{"formula": "orthorhombic Pb3 S4 Sn1", "sg": "Amm2, orthorhombic", "case": "-0.8% biaxial strain in the (001) plane", "xc": "rVV10", "remark": "without LO-TO splitting", "ω_max(Γ) [cm^-1]": 236}
{"formula": "TiPd2", "sg": "I4/mmm", "case": "+2% uniaxial strain along [100]", "xc": "r2SCAN", "remark": "without LO-TO splitting", "ω_max(Γ) [cm^-1]": 211}
{"formula": "tetragonal Ag1 Cu2 Sn1", "sg": "P4mm, tetragonal", "xc": "HSE06", "remark": "without LO-TO splitting", "ω_max(Γ) [cm^-1]": 181}
{"formula": "hexagonal In1 N2 Ti4 Zn1", "sg": "P-6m2, hexagonal", "xc": "SevenNet-0 (machine-learned potential)", "remark": "without LO-TO splitting", "ω_max(Γ) [cm^-1]": 509}